1. Ga8Ag3Tb3 in Immm, (012) surface plane: r²SCAN workfunction 3.94 eV